Computed values

Crystal & Space group & System & Method & Lowest optical phonon at the zone centre (negative if imaginary) [cm⁻¹] \\
\hline
ordered Hg0.75Zn0.25S0.5Te0.5 & P3m1, trigonal & - & Stillinger-Weber (force field) & 31.50 \\
Cd3BeTeS3 & Amm2, orthorhombic & - & PET-OMAD-S+D3(BJ) (machine-learned potential) & 40.74 \\
SnSc4Se3 & Cmmm, orthorhombic & - & DFT (PBEsol) & 78.01 \\
C2H4O2SSe & Pc, monoclinic & external pressure of 3 GPa & PET-OMat-S+D3(BJ) (machine-learned potential) & 82.34 \\
SbGa3P4 & P3m1 & - & GFN1-xTB (tight binding) & -31.58 \\
Pd2AuIn4 & C2/m & - & SevenNet-l3i5 (machine-learned potential) & 45.78 \\
Au2Ni7 & P-62m, hexagonal & - & MACE-MPA-0 (machine-learned potential) & 41.90 \\
NaGaAsH & P63mc & - & SevenNet-l3i5 (machine-learned potential) & 36.16 \\
Ni7Co & R-3m & - & EAM (force field) & 91.60 \\
CoV7 & I4/mmm, tetragonal & - & DFT (PBEsol) & 162.8 \\
alpha-krypton difluoride & - & - & rVV10 & 136.3 \\
MnFe3 & P63/mmc & - & PET-OMat-S (machine-learned potential) & 159.7 \\
Ru3Mo2Ti & P-6m2, hexagonal & - & SevenNet-0 (machine-learned potential) & -54.62 \\
GaRhLi2 & F-43m, cubic & (001) in-plane biaxial strain of +2.4%, no out-of-plane cell relaxation & MACE-MPA-0 (machine-learned potential) & 148.1 \\
Ga2Ti3 & P4/mbm, tetragonal & - & HSE03 & 109.4 \\
C12H9NOS2 & P2_1/c, monoclinic & external pressure of 2 GPa & HSE06+D3(BJ) & 17.37 \\